Relaxed structures from a DFT study of Mn on Al's site at the Al core of the 90° Shockley partial in AlAs (F-43m)

They can include metastable forms and reference structures, such as a clean host or a free molecule. Learned potentials proposed many of the starting structures, and made any amorphous part.

The defect in the dipole's cell (Al287As288Mn, charge +1, net moment 5 μB), relaxed in r2SCAN:
576
Lattice="19.6482 -19.728 0.0167 22.0094 19.728 -0.0284 0 0 16.0645" pbc="T T T"
As 10.99 -10.277 0.021
As 17.98 -10.267 0.007
Al 20.304 -9.451 0.005
As 20.335 -6.987 0.01
As 27.227 -7.001 0.008
Al 8.605 -6.155 0.013
Al 22.656 -6.166 0.006
Al 29.535 -6.21 0.028
As 36.281 -3.786 -0.008
As 8.517 -3.703 0.013
As 22.78 -3.7 0.006
As 29.599 -3.743 0.023
Al 3.835 -2.864 0.001
Al 25.103 -2.867 -0.003
Al 8 0.426 0.003
As 35.486 2.834 0.005
As 21.18 2.875 -0.001
As 14.418 3.064 0.006
Al 23.515 3.711 -0.004
Al 16.701 3.79 0.027
As 30.652 6.109 0.038
As 16.765 6.226 0.022
As 23.631 6.169 0.002
Al 12.168 7.022 0.005
Al 19.062 7.019 0.011
Al 25.962 6.982 0.006
Al 32.992 6.963 0.002
As 25.996 9.445 0
As 12.159 9.454 0.005
As 19.075 9.469 0.012
Al 14.463 10.238 0.039
Al 21.375 10.293 0
Al 28.324 10.265 0.01
As 28.294 12.73 -0.008
As 21.332 12.753 -0.008
Al 16.725 13.495 0
Al 23.64 13.575 -0.014
Al 30.635 3.629 0.1
As 14.432 12.682 0.081
Al 31.918 -3.014 0.233
Al 13.934 0.688 0.291
As 32.476 -0.606 0.744
Al 11.61 0.606 1.491
As 34.782 -0.61 1.745
As 12.266 -3.618 1.897
As 28.836 -0.472 1.946
Al 24.34 0.426 1.936
Al 39.354 0.437 1.944
As 22.038 19.314 1.934
As 17 -16.839 2.001
Al 19.318 -16.014 1.999
As 19.189 -13.556 2.007
As 26.078 -13.525 1.987
Al 14.486 -12.76 2.015
Al 21.503 -12.74 2.003
As 14.475 -10.275 2.01
As 21.456 -10.28 2.009
As 28.34 -10.266 2.006
Al 23.765 -9.459 2.006
Al 30.651 -9.506 2.023
Al 9.827 -9.417 2.033
Al 16.812 -9.441 2.015
As 30.64 -7.074 2.024
As 16.843 -6.965 2.018
As 23.786 -6.999 2.012
As 9.839 -6.926 2.02
Al 19.184 -6.155 2.016
Al 26.093 -6.186 2.011
Al 12.192 -6.094 1.968
As 5.038 -3.677 2.02
As 19.304 -3.687 2.017
As 26.185 -3.722 2.007
Al 35.15 -3.041 2.017
Al 21.65 -2.863 2.007
Al 28.492 -2.931 2.02
Al 7.362 -2.803 2.042
Al 14.685 -2.822 1.998
As 21.977 -0.409 1.984
Al 4.669 0.42 2.02
Al 17.511 0.422 2.038
As 4.248 2.865 1.985
As 17.771 2.878 2.023
As 24.683 2.874 1.995
As 10.988 2.952 1.966
Al 34.207 3.584 2.018
Al 20.073 3.711 2.019
Al 27.053 3.677 2.004
Al 6.506 3.758 1.954
Al 13.25 3.82 2.003
As 27.138 6.145 2.009
As 34.156 6.079 2
As 20.182 6.169 2.018
As 13.304 6.252 2.023
Al 8.721 7.024 1.97
Al 15.612 7.008 2.03
Al 22.491 7.002 2.013
Al 29.485 6.953 2.049
As 15.617 9.449 2.041
As 29.513 9.437 2.019
As 22.524 9.464 2.01
Al 17.914 10.266 2.021
Al 24.841 10.288 2.007
As 17.873 12.719 2.018
As 24.812 12.753 1.998
Al 20.164 13.557 2.001
Al 27.133 13.586 2.002
As 20.047 16.016 1.982
Al 22.337 16.856 1.973
Al 32.932 -6.296 2.13
As 15.229 -0.413 2.064
As 7.042 -0.348 2.115
As 31.768 2.781 2.155
As 32.888 -3.86 2.271
Al 31.071 0.413 2.478
As 11.838 -0.416 3.742
Al 11.194 -2.783 3.948
As 38.141 -0.415 3.899
Al 27.679 0.415 3.9
Al 35.755 0.422 3.878
As 20.457 -16.851 4.011
Al 22.757 -16.024 4.011
As 15.689 -13.56 4.019
As 22.64 -13.569 4.016
Al 18.018 -12.735 4.016
Al 24.936 -12.743 4.012
As 10.994 -10.288 4.032
As 17.981 -10.27 4.02
As 24.888 -10.292 4.018
Al 20.306 -9.454 4.019
Al 27.187 -9.488 4.015
Al 13.319 -9.414 4.019
As 20.333 -6.989 4.022
As 27.18 -7.049 4.022
As 13.338 -6.927 4.007
Al 29.494 -6.331 4.03
Al 22.654 -6.169 4.02
Al 15.69 -6.121 4.032
Al 8.683 -6.024 4.027
As 29.483 -3.913 4.013
As 36.288 -3.763 4.046
As 22.767 -3.705 4.017
As 15.789 -3.649 4.048
As 8.714 -3.505 4.024
Al 3.794 -2.879 4.011
Al 18.171 -2.85 4.034
Al 25.087 -2.881 4.011
As 3.451 -0.426 3.974
As 25.37 -0.423 3.982
Al 1.135 0.423 3.973
Al 20.888 0.422 4.035
As 28.206 2.836 4.035
As 14.339 2.874 3.985
As 21.204 2.874 4.022
As 35.469 2.862 4.003
As 7.574 3.016 3.987
Al 16.632 3.701 4.023
Al 23.534 3.709 4.01
Al 37.815 3.705 3.978
Al 9.865 3.809 3.972
As 9.863 6.249 3.973
As 16.728 6.158 4.031
As 23.648 6.172 4.015
Al 12.159 7.034 4.021
Al 19.03 6.98 4.023
Al 25.978 6.997 4.015
Al 32.994 6.951 4.016
As 19.056 9.436 4.023
As 12.152 9.468 4.026
As 26.023 9.469 4.011
Al 21.358 10.272 4.017
Al 28.354 10.31 4.019
As 21.316 12.732 4.008
As 28.36 12.797 4.003
Al 16.724 13.508 4.034
Al 23.622 13.557 4.001
As 23.499 16.015 3.985
Al 18.887 16.857 3.979
As 18.539 -0.405 4.09
Al 14.106 0.407 4.077
As 30.648 6.103 4.081
Al 14.466 10.222 4.055
As 14.449 12.656 4.096
Al 8.061 0.616 4.211
Al 30.621 3.623 4.15
Al 31.694 -3.037 4.273
As 31.174 -0.62 4.807
Al 10.364 0.619 5.362
As 28.859 -0.618 5.782
As 34.814 -0.475 5.918
Al 39.315 0.425 5.927
As 10.989 2.943 5.941
As 16.976 -16.848 6.02
Al 19.3 -16.022 6.024
As 19.178 -13.562 6.029
As 26.071 -13.527 6.036
Al 14.521 -12.721 6.032
Al 21.494 -12.746 6.03
As 21.447 -10.285 6.032
As 28.338 -10.264 6.025
As 14.493 -10.249 6.028
Al 23.757 -9.47 6.032
Al 30.646 -9.487 6.048
Al 9.829 -9.419 6.037
Al 16.827 -9.434 6.031
As 16.857 -6.967 6.034
As 23.77 -7.012 6.033
As 9.839 -6.928 6.029
Al 19.194 -6.157 6.034
Al 26.078 -6.217 6.034
Al 12.183 -6.075 6.03
As 26.145 -3.764 6.029
As 5.005 -3.713 6.01
As 19.317 -3.695 6.038
As 12.241 -3.588 6.04
Al 28.454 -3.038 6.01
Al 21.659 -2.867 6.032
Al 35.127 -2.939 6.036
Al 7.316 -2.825 6.003
As 6.745 -0.425 6.015
As 21.992 -0.416 6.047
Al 4.479 0.41 6.021
Al 24.322 0.437 6.015
As 4.226 2.87 6.01
As 17.744 2.868 6.034
As 24.669 2.883 6.027
Al 13.269 3.742 5.99
Al 20.059 3.697 6.026
Al 27.025 3.699 6.022
Al 34.286 3.695 6.047
Al 6.493 3.754 6.016
As 13.296 6.191 6.01
As 20.172 6.158 6.029
As 27.13 6.162 6.03
As 34.205 6.158 6.022
Al 8.716 7.022 5.987
Al 15.597 6.984 6.037
Al 22.485 6.989 6.022
As 22.517 9.45 6.022
As 29.51 9.453 6.033
Al 17.91 10.245 6.031
Al 24.835 10.271 6.018
As 17.877 12.695 6.029
As 24.798 12.733 6.007
Al 20.159 13.556 6.013
Al 27.117 13.56 6.002
As 20.038 16.019 5.992
Al 22.327 16.857 5.988
As 22.019 19.317 5.954
As 30.638 -7.051 6.057
Al 32.941 -6.289 6.114
Al 14.645 -2.794 6.077
Al 17.354 0.425 6.098
Al 29.474 6.975 6.064
As 15.61 9.429 6.058
As 32.907 -3.849 6.198
As 14.973 -0.347 6.226
As 31.95 2.836 6.172
Al 32.597 0.457 6.484
As 10.206 -0.415 7.63
Al 10.825 -2.789 7.938
Al 27.924 0.419 7.919
Al 35.97 0.399 7.882
Al 9.883 3.788 7.936
As 20.46 -16.853 8.036
Al 22.764 -16.028 8.042
As 15.689 -13.556 8.042
As 22.65 -13.567 8.041
Al 18.017 -12.732 8.041
Al 24.946 -12.727 8.048
As 10.991 -10.277 8.049
As 17.98 -10.266 8.042
As 24.907 -10.272 8.044
Al 20.304 -9.451 8.042
Al 27.213 -9.463 8.04
Al 13.32 -9.42 8.041
As 20.334 -6.986 8.046
As 27.227 -7.006 8.044
As 13.35 -6.938 8.033
Al 22.656 -6.165 8.043
Al 8.607 -6.149 8.035
Al 15.701 -6.138 8.048
As 36.279 -3.789 8.024
As 8.516 -3.693 8.018
As 22.778 -3.699 8.042
Al 3.807 -2.876 8.022
Al 25.102 -2.867 8.032
As 25.535 -0.42 7.961
As 38.278 -0.429 7.968
Al 1.116 0.417 8.028
Al 7.922 0.381 7.972
Al 20.848 0.423 8.043
As 35.486 2.833 8.039
As 7.648 2.856 7.979
As 21.181 2.871 8.041
As 28.239 2.857 8.007
As 14.395 3.006 8.023
Al 23.515 3.709 8.034
Al 37.814 3.71 8.014
Al 16.679 3.76 8.038
As 9.858 6.225 7.986
As 16.751 6.201 8.046
As 23.631 6.167 8.036
Al 12.16 7.008 8.008
Al 19.049 7.004 8.037
Al 25.962 6.981 8.038
Al 32.993 6.963 8.032
As 12.155 9.443 8.024
As 25.997 9.444 8.031
As 19.065 9.456 8.042
Al 21.366 10.282 8.029
Al 28.325 10.265 8.04
As 21.321 12.742 8.022
As 28.296 12.73 8.017
Al 16.722 13.491 8.031
Al 23.628 13.562 8.014
As 23.507 16.022 7.997
Al 18.888 16.834 8.006
Al 29.533 -6.211 8.06
As 15.814 -3.674 8.06
As 29.599 -3.743 8.053
Al 18.181 -2.867 8.054
As 3.456 -0.424 8.072
As 18.506 -0.418 8.081
Al 30.636 3.629 8.131
As 30.653 6.11 8.069
Al 14.458 10.232 8.064
As 14.429 12.677 8.11
Al 31.918 -3.014 8.264
Al 13.9 0.62 8.299
As 32.478 -0.606 8.774
Al 11.548 0.63 9.378
As 34.782 -0.612 9.778
As 12.193 -3.523 9.95
As 10.996 2.982 9.929
As 16.997 -16.841 10.041
Al 19.313 -16.014 10.044
As 19.187 -13.557 10.046
As 26.102 -13.576 10.04
Al 14.484 -12.761 10.05
Al 21.5 -12.74 10.046
As 14.475 -10.277 10.048
As 21.457 -10.28 10.046
As 28.346 -10.291 10.043
Al 23.766 -9.458 10.049
Al 30.652 -9.513 10.046
As 23.788 -6.999 10.047
As 9.835 -6.929 10.043
Al 26.095 -6.188 10.046
Al 12.167 -6.035 10.009
As 5.009 -3.698 10.036
As 26.188 -3.725 10.039
Al 35.149 -3.044 10.05
Al 7.333 -2.858 10.044
Al 21.654 -2.865 10.048
As 28.84 -0.474 9.976
As 21.987 -0.413 10.037
Al 24.347 0.425 9.977
Al 39.34 0.435 9.995
As 4.286 2.864 10.027
As 24.684 2.873 10.031
Al 6.577 3.694 10.006
Al 27.055 3.676 10.037
Al 13.243 3.86 9.978
As 27.138 6.143 10.042
As 34.154 6.079 10.032
As 20.17 6.162 10.047
As 13.301 6.281 10.036
Al 8.738 6.993 10.014
Al 15.613 7.016 10.048
Al 22.482 6.995 10.043
As 29.512 9.436 10.05
As 22.516 9.456 10.04
Al 17.914 10.266 10.05
Al 24.833 10.278 10.037
As 17.871 12.718 10.05
As 24.8 12.742 10.026
Al 20.162 13.554 10.033
Al 27.121 13.566 10.024
As 20.044 16.013 10.016
Al 22.333 16.851 10.008
As 22.016 19.308 10.009
Al 9.828 -9.419 10.059
Al 16.812 -9.446 10.052
As 30.64 -7.081 10.052
As 16.846 -6.973 10.062
Al 19.186 -6.161 10.056
As 19.309 -3.695 10.068
Al 28.494 -2.933 10.053
Al 14.637 -2.825 10.053
As 7.036 -0.403 10.102
Al 4.652 0.416 10.057
Al 17.434 0.423 10.117
As 17.741 2.873 10.055
Al 34.205 3.584 10.05
Al 20.054 3.704 10.051
Al 29.485 6.952 10.08
As 15.617 9.455 10.068
Al 32.931 -6.299 10.16
As 15.102 -0.403 10.177
As 31.768 2.781 10.187
As 32.888 -3.863 10.302
Al 31.074 0.413 10.508
As 10.964 -0.247 11.743
As 38.129 -0.418 11.944
Al 27.689 0.414 11.932
Al 35.747 0.42 11.915
As 20.48 -16.851 12.046
Al 22.785 -16.029 12.046
As 22.652 -13.574 12.05
Al 24.954 -12.761 12.046
Al 27.195 -9.499 12.049
Al 13.31 -9.403 12.046
As 13.324 -6.908 12.03
As 29.485 -3.917 12.044
As 8.621 -3.605 12.041
Al 3.807 -2.885 12.045
Al 25.095 -2.882 12.044
Al 10.987 -2.73 11.97
As 3.496 -0.43 12.034
As 25.384 -0.425 12.015
Al 1.163 0.424 12.022
Al 8.323 0.488 12.022
As 7.732 2.887 12.021
As 35.464 2.861 12.038
As 14.284 2.985 12.02
Al 16.62 3.726 12.045
Al 23.526 3.705 12.041
Al 37.81 3.703 12.013
Al 9.99 3.76 12.019
As 9.894 6.207 12.02
As 23.639 6.167 12.046
Al 25.97 6.988 12.047
Al 32.993 6.952 12.048
As 26.01 9.457 12.043
Al 21.359 10.274 12.048
As 21.319 12.734 12.04
As 28.33 12.767 12.032
Al 23.626 13.558 12.033
As 23.508 16.017 12.017
Al 18.887 16.856 12.014
As 15.686 -13.564 12.052
Al 18.014 -12.739 12.051
As 10.99 -10.286 12.063
As 17.982 -10.275 12.054
As 24.896 -10.307 12.051
Al 20.305 -9.458 12.053
As 27.184 -7.059 12.054
As 20.339 -6.996 12.056
Al 29.497 -6.337 12.061
Al 22.657 -6.169 12.053
Al 8.651 -6.093 12.053
Al 15.683 -6.123 12.068
As 36.288 -3.763 12.08
As 22.776 -3.708 12.05
As 15.767 -3.649 12.087
Al 18.155 -2.857 12.071
As 18.506 -0.407 12.133
Al 20.872 0.423 12.071
Al 13.874 0.574 12.054
As 28.209 2.835 12.067
As 21.191 2.872 12.053
As 30.648 6.103 12.113
As 16.721 6.178 12.059
Al 12.17 7.048 12.05
Al 19.03 6.986 12.052
As 19.057 9.442 12.054
As 12.153 9.478 12.055
Al 14.47 10.226 12.085
Al 28.34 10.288 12.051
As 14.45 12.659 12.127
Al 16.725 13.509 12.066
Al 30.621 3.623 12.182
Al 31.696 -3.04 12.304
As 31.177 -0.622 12.838
As 28.864 -0.62 13.814
As 16.98 -16.848 14.049
As 26.107 -13.57 14.049
As 14.491 -10.25 14.049
Al 12.159 -6.058 14.043
As 12.16 -3.553 14.031
Al 28.458 -3.04 14.042
Al 7.346 -2.85 14.047
As 34.808 -0.477 13.953
As 7.041 -0.393 13.971
Al 4.669 0.418 13.999
Al 24.33 0.436 14.04
Al 39.322 0.426 13.959
As 4.292 2.866 14.027
As 11.052 2.918 14.043
Al 6.581 3.699 14.034
Al 8.742 7.005 14.025
As 24.805 12.742 14.041
Al 20.168 13.564 14.047
Al 27.126 13.566 14.041
As 20.049 16.026 14.025
Al 22.341 16.86 14.023
As 22.032 19.319 13.988
Al 19.306 -16.024 14.05
As 19.179 -13.565 14.059
Al 14.518 -12.722 14.06
Al 21.495 -12.749 14.057
As 21.449 -10.288 14.062
As 28.348 -10.279 14.057
Al 23.758 -9.469 14.054
Al 30.651 -9.49 14.085
Al 9.826 -9.427 14.073
Al 16.825 -9.438 14.06
As 30.64 -7.054 14.091
As 16.859 -6.974 14.059
As 23.773 -7.012 14.062
As 9.827 -6.939 14.065
Al 32.942 -6.29 14.147
Al 19.196 -6.163 14.062
Al 26.081 -6.218 14.063
As 26.149 -3.765 14.06
As 5.022 -3.698 14.052
As 19.322 -3.702 14.06
Al 21.663 -2.871 14.059
Al 35.126 -2.94 14.069
Al 14.568 -2.806 14.086
As 22.003 -0.421 14.063
Mn 11.732 0.484 14.148
Al 17.283 0.466 14.091
As 17.717 2.893 14.061
As 24.668 2.882 14.055
Al 20.051 3.702 14.054
Al 27.025 3.698 14.053
Al 34.283 3.696 14.08
Al 13.262 3.847 14.07
As 20.168 6.163 14.06
As 27.127 6.16 14.061
As 34.202 6.159 14.055
As 13.317 6.272 14.057
Al 15.622 7.018 14.078
Al 22.483 6.991 14.054
Al 29.472 6.972 14.097
As 29.505 9.448 14.066
As 15.623 9.457 14.093
As 22.519 9.454 14.055
Al 17.922 10.26 14.065
Al 24.837 10.276 14.051
As 17.885 12.708 14.062
As 32.907 -3.851 14.232
As 14.777 -0.317 14.183
As 31.947 2.835 14.205
Al 32.593 0.457 14.519
As 10.25 -0.484 15.899
Al 27.924 0.419 15.95
Al 35.969 0.401 15.912
Al 22.779 -16.032 16.05
Al 24.95 -12.725 16.043
As 13.35 -6.947 16.031
As 15.807 -3.667 16.045
Al 10.841 -2.843 16.041
As 3.559 -0.404 16.039
As 18.499 -0.413 16.038
As 25.536 -0.42 15.99
As 38.276 -0.429 15.994
Al 1.183 0.421 16.026
Al 20.847 0.427 16.038
As 7.683 2.884 16.05
As 28.238 2.857 16.039
Al 37.815 3.711 16.042
Al 9.938 3.786 16.015
As 9.873 6.226 16.037
As 23.529 16.037 16.034
Al 18.891 16.836 16.037
As 20.475 -16.854 16.052
As 15.689 -13.555 16.07
As 22.656 -13.57 16.058
Al 18.017 -12.732 16.069
As 24.909 -10.27 16.058
Al 27.213 -9.457 16.062
Al 13.321 -9.426 16.059
Al 15.698 -6.136 16.06
Al 18.177 -2.864 16.06
